formula; symmetry; case; functional; remark; result
neutral As atom interacting with a neutral Tl atom in vacuum; -; lowest electronic state found, relative to the separated-atom limit; scalar-relativistic PBE0; "not checked against measurements; lacks spin-orbit coupling, which matters here"; "interatomic potential at 1.1 Å 139.2 eV; interatomic potential at 1.2 Å 87.99 eV; interatomic potential at 1.3 Å 56.10 eV; interatomic potential at 1.4 Å 35.87 eV; interatomic potential at 1.5 Å 22.82 eV; interatomic potential at 1.6 Å 14.31 eV"
the gas-phase dissociative electron attachment e⁻ + BOI → BO⁻ + I; -; -; PBE0-D3(BJ)//ωB97X-D3(BJ); not checked against measurements; E_th (thermochemical, 0 K) 1.25 eV
loss of SH from AlCl2(SH) to give AlCl2 in the gas phase; -; -; CCSD(T)//ωB97X-D3(BJ); not checked against measurements; bond dissociation energy (BDE) at 0 K 4.00 eV
(100) surface of β-ZrF4 with one ZrF4 unit added; -; reaction Zr(py)* + pyridine(g) → Zr(py)2* (py = pyridine) at the added Zr atom (originally bonded to 6 F), 1.54 nm² slab cell; ωB97M-V//r2SCAN+rVV10; "not checked against measurements; a state may be metastable; crowded by its periodic images"; energy change on ligand uptake -1.40 eV
saddle point of the gas-phase SiCl3(CH2CH2CH3) + c-(OSiH2OSiH2OSiH2OSiH2) → SiCl2(CH2CH2CH3)(OSiH2OSiH2OSiH2OSiH2Cl) reaction; -; "singlet path; second reactant: a molecular model of a siloxane ring of four Si; surface modeled: silica"; ωB97X-D3(BJ); -; "r_Si–Cl (forming bond) 2.35 angstrom; forming-bond Si-Cl Mayer BO 0.65"
Mo(CO)4(a) → Mo(CO)3(a) + CO(a) at the Si-terminated Mo5Si3(110) surface; -; -; harmonic transition-state theory on optB88-vdW//rev-vdW-DF2; the same calculation in rev-vdW-DF2 missed its lab check on barriers; "decadic logarithm of the forward rate coefficient in s⁻¹ at 200 °C 11.6; decadic logarithm of the forward rate coefficient in s⁻¹ at 300 °C 11.9; decadic logarithm of the forward rate coefficient in s⁻¹ at 400 °C 12.0; log10 of the reverse reaction rate per site in s⁻¹ at unit coverages and 300 °C 7.4"
N-doped stepped Ir(211) (one dopant atom on the Ir site 2.2 Å below the surface); -; N shifts off the site during geometry optimization; r2SCAN+rVV10 on rescaled rev-vdW-DF2 geometries; "the same calculation in rev-vdW-DF2 missed its lab check on pure metals; metastable, as the impurity lies over 1 eV lower away from the site"; "formation energy of substitutional N at the Ir site relative to NH3(g) − 3/2 H2(g) and Ir(s) 3.97 eV; E_segr from a like site at 4.6 Å depth to this site (negative if exothermic) -0.76 eV"
a-Al2O3 slab with 7.2 surface OH per nm²; -; "reaction Ru(tmm)(CO)3 → Ru(tmm)(CO)2* + CO (Ru(tmm)(CO)3 = tricarbonyl(trimethylenemethane)ruthenium) at a full inhibitor layer of acetylacetone (enol) (bound by Hacac + OH* → C5H7O2* + H2O; 3.6 per nm²), 1.11 nm² periodic slab, gas held at 10 Pa"; transition-state theory on HSE06-D3(BJ)//r2SCAN+rVV10; "not checked against measurements; a higher saddle may lie on the way; a surface atom is drawn up, over an unknown barrier; an unconfirmed saddle; one patch of a glass that a learned potential made; the slab has a lower form; with estimated vibrations"; log10 of the surface reaction rate constant relative to the adsorbed state, k in s⁻¹, T = 250 °C -14.7
a-SiO2 slab with 4.1 surface OH per nm²; -; "reaction [C2H3O2]* + Hf(NEtMe)4 → NEtMe* + [C2H3O2]Hf(NEtMe)3 (Hf(NEtMe)4 = tetrakis(ethylmethylamido)hafnium) at a full inhibitor layer of acetic acid (bound by AcOH + OH* → C2H3O2* + H2O; 3.4 per nm²), in-plane cell area 1.45 nm²"; HSE06-D3(BJ)//r2SCAN+rVV10; "not checked against measurements; an unconfirmed saddle; one patch of a glass that a learned potential made; the slab has a lower form"; "E_TS relative to the separated reactants -0.14 eV; E_a from the adsorbed state 0.83 eV"
aminated monoclinic HfO2(001), with 3.8 bridging NH2 and 3.8 bridging OH per nm²; -; intact adsorbed EtSH, coverage 0.95 per nm²; r2SCAN on r2SCAN+rVV10 geometries; the surface is metastable, as it has a lower form; adsorbate-induced vacuum level shift relative to the adsorbate-free surface -0.59 eV
a-Ga2O3; -; "Ga atom (neighbours O at 1.83, 1.83, 1.91, 2.06 and 2.12 Å; nearest metal Ga at 3.11 Å; 5.07 Å from the defect) at an O vacancy holding one H (charge 0; as H on metal; the missing O was bonded to 3 Ga; nearest metals Ga at 1.6 Å, Ga at 2.0 Å, Ga at 2.1 Å, Ga at 3.3 Å and Ga at 3.4 Å)"; LAK on r2SCAN geometries; "not checked against measurements; a learned potential made the glass; the isotropic part lacks core polarization; this form is never the stable one in HSE06"; "isotropic average Tr(A)/3 of the ⁶⁹Ga hyperfine tensor 75.2 MHz; smallest-magnitude principal component of the ⁶⁹Ga HFC tensor 72.6 MHz; ⁶⁹Ga hyperfine tensor eigenvalue of second-largest magnitude 72.8 MHz; principal ⁶⁹Ga HFCC (largest in magnitude) 80.1 MHz"
SiBr3Cl(ads) → SiBr3(ads) + Cl(ads) on Si-terminated tetragonal WSi2(112); -; -; harmonic transition-state theory on rev-vdW-DF2; this method missed its lab check on barriers; "decadic logarithm of the forward rate coefficient in s⁻¹ at 200 °C 7.2; decadic logarithm of the forward rate coefficient in s⁻¹ at 300 °C 8.3; decadic logarithm of the forward rate coefficient in s⁻¹ at 400 °C 9.1; log10 of the reverse reaction rate per site in s⁻¹ at unit coverages and 300 °C -6.0; log10 of the reactive sticking coefficient at 300 °C -4.5"
zinc-blende SiGe; F-43m, cubic; interstitial tungsten, chemically ordered alloy, total spin moment of 1 μ_B in the +1 charge state and 0 μ_B in the 0 charge state; hybrid DFT (HSE06); such barriers missed their lab check, and real ones can be far lower; hole capture barrier from Marcus theory (initial charge state 0) 0.12 eV
amorphous WO3 slab with a surface OH density of 4.1 per nm², modeling the native oxide on tungsten; -; "reaction O-H* + Ru(EtCp)2 → O-Ru(EtCp)* + EtCpH (Ru(EtCp)2 = bis(ethylcyclopentadienyl)ruthenium) at a full inhibitor layer of butylphosphonic acid (bound by BuPO3H2 + OH* → PC4H10O3* + H2O; 1.4 per nm²), 1.46 nm² periodic slab, gas held at 10 Pa"; transition-state theory on optB88-vdW//r2SCAN+rVV10; "not checked against measurements; an upper limit; assumes that the by-product leaves freely; from a constrained structure, not a true saddle; its electronic state is in doubt; one patch of a glass that a learned potential made; the final products' energy is unknown; with estimated vibrations"; "log10 of the site-normalized net reaction rate in s⁻¹ at 150 °C, with competing channels neglected -2.0; log10 of the site-normalized net reaction rate in s⁻¹ at 250 °C, with competing channels neglected -1.4; log10 of the site-normalized net reaction rate in s⁻¹ at 350 °C, with competing channels neglected -1.4"
SiH3F adsorbed on Mo/Si-terminated tetragonal MoSi2(110); -; -; r2SCAN+rVV10//rev-vdW-DF2; the same calculation in rev-vdW-DF2 missed its lab check on binding energies; "harmonic-oscillator adsorption free energy at 10 Pa, 200 °C -0.36 eV; harmonic-oscillator adsorption free energy at 10 Pa, 300 °C -0.11 eV; harmonic-oscillator adsorption free energy at 10 Pa, 400 °C 0.13 eV"
NiSi (nickel monosilicide); Pnma, orthorhombic; Ni-rich by 0.2 at.%; RPBE + transition-state theory with r2SCAN vibrations; "the same calculation in r2SCAN missed its lab check on diffusion in compounds; a lower path may exist"; "Arrhenius activation energy of the b-axis net-transport diffusion coefficient (not the tracer one) of Si at 300 °C 1.26 eV; log10 D_Si (cm²/s) at 100 °C, ∥ b, net transport, not tracer -21.0; log10 D_Si (cm²/s) at 300 °C, ∥ b, net transport, not tracer -15.4; log10 D_Si (cm²/s) at 400 °C, ∥ b, net transport, not tracer -13.7"
Sc adatom on Al-terminated L12 Al3Sc(210); -; bulk-truncated surface, most stable termination; RPBE; "the same calculation in r2SCAN missed its lab check on pure metals' adatoms; uses lower magnetic states in which it wasn't relaxed; this ideal face wouldn't be stable in equilibrium"; migration energy E_m for motion along [001] 0.76 eV
the gas-phase reaction Te(OMe)2 → TeH(OMe) + HCHO; -; -; PBE0-D3(BJ); -; "absolute value of the TS imaginary frequency 358 1/cm; interatomic distance between carbon and hydrogen in the transition state, for the bond that breaks 1.322 angstrom; interatomic distance between tellurium and oxygen in the transition state, for the bond that breaks 2.337 angstrom; forming Te-H bond length in the transition state 1.937 angstrom"
decomposition of adsorbed SiOC(CH3)(CHC(CH3)(O)) to adsorbed acetylacetonate and adsorbed atomic silicon on the (0001) surface of ruthenium; -; acac: acetylacetonate; rev-vdW-DF2; this method missed its lab check; forward barrier E_a,fwd, referenced to the adsorbed reactant 0.45 eV
HfZrO4; Pc; S on O's site, an ordered alloy, in its lowest form at each charge; DFT (r2SCAN); not checked against measurements; "(0/+2) thermodynamic transition level above the valence band edge 1.14 eV; ∂(ε(+2/0) − E_VBM)/∂P -14 meV/GPa; pressure coefficient of the depth of the (+2/0) charge transition level below the conduction band edge 27 meV/GPa"
a-TiO2 slab with 4.1 surface OH per nm²; -; reaction Ru(dmbd)(CO)3 → Ru(dmbd)(CO)2* + CO (Ru(dmbd)(CO)3 = tricarbonyl(2,3-dimethylbutadiene)ruthenium), in-plane cell area 1.46 nm²; rev-vdW-DF2//r2SCAN+rVV10; "not checked against measurements; one patch of a glass that a learned potential made"; "reaction energy with the products still adsorbed, referenced to the separated reactants 0.53 eV; reaction energy from the separated reactants to the separated products 0.76 eV; ΔE_des (gaseous product) 0.23 eV"
rutile-type TiO2 with 2 substitutional Y on the Ti sublattice and 1 vacancy on the O sublattice per 8-formula-unit cell; -; stress-free Imm2 phase, lowest-energy configuration sampled; HSE06 on r2SCAN+rVV10 geometries; not checked against measurements; theoretical E_gap 4.2 eV
added Co atom in a-SiN:H (H content 20 at.%); -; charge state 0, averaged over the lowest-energy site in each cell; DD-PBE0 on r2SCAN geometries; "not checked against measurements; the glass is a bond-switching model; the glass settled further in some cells"; E_sol vs. isolated Co atom -1.69 eV
HfN (hafnium(III) nitride); Fm-3m, cubic; W impurity, chemical-potential range limited by precipitation of the pure elements or by vacancies forming spontaneously, without other compounds as competing phases; RPBE on r2SCAN geometries; not checked against measurements; "equilibrium E_a for interstitial diffusion from the ground-state site, Hf-rich 9.55 eV; equilibrium E_a for interstitial diffusion from the ground-state site, N-rich 10.32 eV"